DFT results

Task: estimate the TASK result for interstitial H near the interface of amorphous HfO2 on monolayer WS2 (0.4 Å into the monolayer WS2 from interface 2, bonded to 1 O at charge +1, bonded to 1 Hf at charge -1) (remark: one site in one model; shallow levels aren't counted).
Answer: thermodynamically stable charge state over the entire 1L-WS2 band gap 1 e

Task: estimate the HSE06 on r2SCAN geometries result for a Ga atom (neighbours O at 1.82, 1.85, 1.86 and 1.91 Å; nearest metal In at 3.04 Å; 2.4 Å from the defect) at interstitial H (charge 0; as H on metal; nearest metals Zn at 1.7 Å, Ga at 2.4 Å, Zn at 2.5 Å, Ga at 2.8 Å and In at 3.0 Å) in non-crystalline InGaZnO4 formed by cooling at 270 kelvin per picosecond (remark: a learned potential made the glass; the structure isn't a minimum in HSE06; this form is never the stable one in HSE06).
Answer: site-projected s spin magnetisation (PAW sphere) -0.003 electrons, p contribution to the atom's net spin in its projector augmented-wave (PAW) sphere -0.003 electrons and d-orbital spin population in the atom's PAW sphere 0.003 electrons

Task: estimate the ωB97M-V/C-PCM//B3LYP-D4 with no outer waters result for the aqueous half-reaction [RuF2(OH)2(H2O)2] + H⁺ + e⁻ ⇌ [RuF2(OH)(H2O)3] (remark: the same calculation in ωB97M-V/SMD missed its lab check).
Answer: standard redox potential (vs. SHE) 0.86 V

Task: estimate the transition-state theory on rev-vdW-DF2//r2SCAN+rVV10 result for the reaction [C2H5O]* + Mo(NtBu)2(NMe2)2 → NMe2* + [C2H5O]Mo(NtBu)2(NMe2) (Mo(NtBu)2(NMe2)2 = bis(tert-butylimido)bis(dimethylamido)molybdenum) at a full inhibitor layer of ethanol (bound by EtOH + OH* → C2H5O* + H2O; 5.4 per nm²), less one molecule per cell, on amorphous Al2O3 surface with an OH density of 7.2 nm⁻² (1.11 nm² surface unit cell, gas-phase pressure of 10 Pa) (remark: not checked against measurements; crowded by its periodic images; from a constrained structure, not a true saddle; in the adsorbed product the ligand only bridges to the surface; one patch of a glass that a learned potential made; the constraint may raise the top; the slab has a lower form; with estimated vibrations).
Answer: log10(r_net / s⁻¹) per site at 150 °C, competing reactions neglected -20.7, log10(r_net / s⁻¹) per site at 250 °C, competing reactions neglected -18.2 and log10(r_net / s⁻¹) per site at 350 °C, competing reactions neglected -16.5

Task: estimate the r2SCAN+rVV10 result for monoclinic (P21/c) HfO2 (clamped to the polar phase's (101) plane at -3% biaxial strain, in its own lowest orientation) (remark: not checked against measurements; the monoclinic phase is strongly distorted).
Answer: mean static dielectric constant at fixed strain 23.7, static permittivity normal to the film (at fixed strain, with its long axis at about 45° to the film's normal, its twofold axis in the film's plane and the normal within its acute angle) 19.2, direction-averaged optical permittivity 4.57, lowest principal clamped static permittivity ε^S 15.5, intermediate principal static κ at fixed strain 20.3 and largest principal static dielectric constant at fixed strain 35.4

Task: estimate the HSE06-D3//r2SCAN+rVV10 result for HCOOH adsorbed on α-cristobalite SiO2(101) with 4.9 Si-CH3 per nm² (coverage 0.61 per nm², intact) (remark: not checked against measurements).
Answer: binding energy to the surface (negative if bound) -0.47 eV

Task: estimate the r2SCAN+rVV10//rev-vdW-DF2 result for CH3C(CH2)N on the Si-terminated (110) surface of Mo3Si (remark: the same calculation in rev-vdW-DF2 missed its lab check).
Answer: formation energy relative to CH4(g), NH3(g) and H2(g) 2.53 eV

Q: What does rev-vdW-DF2 give for W((CH3)3CN)2(N(CH3)2) adsorbed on Si-terminated tetragonal WSi2(112)?
A: The closest W(ads)–Si(surf) contact is 2.58 Å, the minimum W-W bond length between adsorbate and surface is 3.37 Å, the closest N(ads)–Si(surf) contact is 1.77 Å, the longest intra-adsorbate C-C bond length is 1.54 Å, the maximum W–N bond distance in the adsorbate is 2.27 Å and the maximum C–N bond distance in the adsorbate is 1.50 Å.

Q: What does PBE0-D3(BJ) give for the gas-phase reaction AlEt3(PH3) → AlEt3 + PH3 (remark: this method missed its lab check)?
A: The ΔH_diss(298 K) of the bond is 52.5 kJ/mol and the entropy of reaction, ΔS_rxn (T = 298 K, P = 1 bar) is 138 J/(mol K).

Q: What does r2SCAN+rVV10 give for the head-to-tail 90° domain wall on (011) in polar orthorhombic (Pca21) Hf0.75Zr0.25O2 (a twin that exchanges b and c, by the operation (a,c,b), cations ordered with one Zr in each 12-atom cell) (remark: not checked against measurements)?
A: The domain wall energy per unit area is 351.4 mJ/m², the barrier for rigid one-step wall motion, O staying in its cation tetrahedron is 12.8 mJ/m², the zero-barrier field for whole-wall motion (T = 0 K, oxygen remaining in its tetrahedral cation cage) is 1.1 MV/cm, the polarization change across the domain wall, O staying in its cation tetrahedron is 76.6 μC/cm² and the dilation across the domain wall is 10 pm.

Task: estimate the r2SCAN+rVV10 result for the reaction Si-O + HBr → Si-Br + H-O of one molecule with one Si-O bond in OSG (SiCOH) with two methyl groups per three Si atoms (modeled as Si27C18O45H54) (for one 1.61 Å bond taken as typical, leaving O linking 2 Si at 145°, attacked Si 4-fold coordinated by O, before uptake of the gas molecule) (remark: the glass is a bond-switching model).
Answer: Bader charge on the attacked Si atom 3.27 e and Bader charge q(O) of the leaving atom -1.64 e

Q: What does HSE06 on r2SCAN geometries give for an In atom (bonded to 6 O at 2.07 to 2.46 Å) in non-crystalline In-Zn oxide of metal composition In:Zn = 1:2 (defect-free, melt-quenched sample 2) (remark: such values missed their lab check, which had only other elements; a learned potential made the glass)?
A: The QCC C_Q for In-115 is -229 MHz.

Task: estimate the optB88-vdW//r2SCAN+rVV10 result for the reaction EtOH → OEt* + H* (by O-H scission; EtOH = ethanol) on bare Pt(111) slab (surface cell area 1.07 nm²) (remark: not checked against measurements; its electronic state is in doubt).
Answer: reaction energy from the separated reactants to the adsorbed products, with the surface annealed 0.00 eV

Q: What does HSE06 give for Gd replacing W in 2H-tungsten disulfide (P63/mmc) (remark: the carriers may be the host's own; not converged with the cell's size; not checked against measurements; 4f levels left out)?
A: The double acceptor level (-1/-2) above Ev is 0.93 eV and the double acceptor level (-1/-2) below Ec is 0.66 eV.

Task: estimate the r2SCAN+rVV10 result for Ce-doped polar orthorhombic HfO2 (Pca2₁) with Ce on 6.25% of cation sites (fully relaxed, one Hf30Ce2O64 special quasirandom structure (SQS), single-domain, x_1 along the long axis and x_3 along P, with P referenced to fluorite) (remark: not checked against measurements).
Answer: e33 -1.49 C/m², e31 -1.55 C/m², e32 -1.47 C/m², e15 -0.20 C/m² and e24 0.64 C/m²

Task: estimate the HSE06 result for a regular Si-Si bond + H near the SiO2/Si(001) interface (model 3) (z = 1.6 Å into Si, with z = 0 at interface 1) (remark: one site in one model; the passivant doesn't stay bonded at the defect; the defect moves or rebonds away from this site; this method missed its lab check).
Answer: defect level (+1/0) above EV of silicon 0.34 eV and defect level (0/-1) above EV of silicon 1.02 eV